Computed values

Q: What does r2SCAN give for an oxygen interstitial defect in cubic LiAl3 (No. 221)?
A: The relaxation volume (216-site supercell) is 9.2 Å³, the distance from the defect atom to the nearest Al atom is 1.83 Å and the Bader charge of the O defect atom is -1.91 e.

Task: estimate the HSE06 result for silicon-site nickel in orthorhombic Si2N2O (No. 36) (charge-state-specific ground-state geometry) (remark: the spin is unsure; not checked against measurements).
Answer: relaxation volume (charge 0) 7.0 Å³